First-principles data

With r2SCAN molecular dynamics, we obtain for the recoil ejection of Mo from the surface of N-modified Mo(100) (7.6 N nm⁻² added to the bare surface) (kick along the outward normal to Mo, 9 Mo-Mo and 4 Mo-N bonds to the surface, 0.35 Å below the highest atom, 0.79 nm² cell at 0 K, one trajectory at 7.991 eV recoil) a surface-normal KE of Mo (t = 14.45 fs) of 6.96 eV, a surface-normal KE of Mo (t = 26.89 fs) of 5.83 eV, a surface-normal KE of Mo (t = 43.38 fs) of 4.08 eV, a surface-normal KE of Mo (t = 63.03 fs) of 2.44 eV, a surface-normal KE of Mo (t = 88.29 fs) of 1.58 eV and a surface-normal KE of Mo (t = 119.17 fs) of 1.08 eV.